First-principles data

Within r²SCAN+rVV10, the (110) surface of CuAu-type BiNa (12.0 Å thick film) is found to have a DOS within ~0.2 eV of E_F of 0.506 states/eV per atom.
The (100) surface of CHf₂N (C2/m) (4.9 Å thick film) was studied in GGA-PBEsol, where its DOS within ~0.2 eV of E_F equals 0.447 states/eV per atom.